DFT results

Calculations on MoFeAl6 (space group C2/m) (+2.4% biaxial strain in the (100) plane) with MACE-MPA-0 (machine-learned potential) yield a strain energy of 13.35 meV atom⁻¹ and a mean biaxial stress (tension positive) of 5.921 GPa.

Calculations on HfO8TiZr2 (space group Cmmm) (-3% equibiaxial strain in (001)) with PET-MAD-S 1.6 (machine-learned potential) yield a strain energy of 25.82 meV atom⁻¹ and a mean biaxial stress (tension positive) of -11.78 GPa.